According to r²SCAN+rVV10, an m-HfO2 (010) slab in vacuum (P21/c, 6 cation layers) (+1.5% in-plane biaxial strain, unpassivated) (remark: not checked against measurements) has a surface energy (mean of both faces, relative to the equally strained crystal) of 1.86 J/m2, an energy relative to the bulk monoclinic (P21/c) phase without strain of 538.3 meV per cation, an energy of the equally strained crystal that it was cut from relative to the bulk monoclinic (P21/c) phase without strain of 12.0 meV per cation and a magnitude of the difference between its faces' vacuum levels of 0.00 eV.
According to r²SCAN+rVV10, one Na atom on free-standing pristine monolayer 1H-MoS2, at 4% biaxial tension (where it lands) (remark: the spin state depends on the k-mesh) has a Hirshfeld moment of Na of 0.00 μB and a net spin moment of 1 μB.